Computed values

Ni₃Zr₅ in P4/mmm, tetragonal by WC => average DOS within approximately ±0.2 eV of the Fermi level 1.058 states/eV per atom
GaAlO3 in P21/m, on the lattice of ScAlO3 by LDA => minimum optical phonon frequency ω_min at the Γ point (imaginary modes negative) 105.3 cm^-1
AgAsNa₂Se₄ in I4̄, tetragonal by r2SCAN+D3(BJ) (remark: doubtful) => mean electronic dielectric constant ε_∞ 6.558, n_avg (long-wavelength limit, mean over directions) 2.561
Bi₆Cd₄O₁₃ in Amm2, orthorhombic, same cell size and shape as Ca₄Bi₆O₁₃ by r²SCAN => minimum optical phonon frequency ω_min at the Γ point (imaginary modes negative) 41.01 cm^-1, mean electronic dielectric constant ε_∞ 5.536, n_avg (long-wavelength limit, mean over directions) 2.353
Hf₂O₈SiSn in C2/m, monoclinic by GGA-PBEsol (remark: doubtful: two programs disagree under PBEsol) => bulk modulus B 222 GPa
HfMgPd₂ in Fm3̄m, cubic, +1% isotropic strain within the (111) plane by r²SCAN => calculated band gap 0.0 eV
HfPt₂S₂Se₄ in P3m1, trigonal by rVV10 => bulk modulus B 44 GPa
Mg2Si2PSbAs2 in C2, +3% biaxial strain in the (001) plane by HSE => calculated minimum direct band gap 1.558 eV